Calculated properties

amorphous MgAl2O4, F on O's site, mean over sites / r²SCAN (remark: the same calculation in HSE06 failed its lab check; a learned potential made the glass) / (1+/0) thermodynamic transition level above the valence band edge 4.24 eV / (0/1−) thermodynamic transition level above the valence band edge 3.54 eV / (1+/1−) thermodynamic transition level above the valence band edge 3.89 eV
silicon aluminum oxide glass (Si<sub>0.73</sub>Al<sub>0.27</sub>O<sub>1.865</sub>) / r2SCAN+rVV10 (remark: a learned potential made the glass; this method failed its lab check; its conductivities tend to be low) / κ<sub>AF</sub>(600 K) 1.16 W m⁻¹ K⁻¹